First-principles data

| crystal | symmetry | case | theory | remark | result |
|---|---|---|---|---|---|
| ordered Si$_{0.5}$Ge$_{2.5}$N$_4$ | Pm | neutral nitrogen vacancy defect (site 1 of 8), 28 atoms per supercell, pure elements as reference | DFT-PBE | doubtful | formation energy 3.3 eV |
| ordered GaP$_{0.4}$As$_{0.6}$(1 0 0) | Imm2 | 7.9 Å thin film | r2SCAN+D3(BJ) | - | valence band maximum below the vacuum level 5.4 eV |
| ordered Ba$_{0.25}$Sr$_{0.75}$S | Pm$\bar{3}$m | - | DFT-PBE | - | density 3.732 g cm⁻³; ⟨d$_{NN}$⟩ 3.086 angstrom; a-axis lattice constant 6.172 angstrom; mean Sr–neighbor distance (6 nearest neighbors) 3.086 angstrom; mean Ba–neighbor distance (6 nearest neighbors) 3.086 angstrom |
| CsCaCl3 | Cmmm | Y substituting for Ca, under -1.5% of biaxial strain in the (110) plane (on the ordered crystal's own axes), 25% Y | PBE0+D3(BJ) | - | calculated widest gap in the density of states around E$_F$ 5.769 eV; calculated occupied-unoccupied gap 1.352 eV; net spin magnetization integrated over the cell 1 μ_B; highest spin moment of any atom 0.422 μ_B |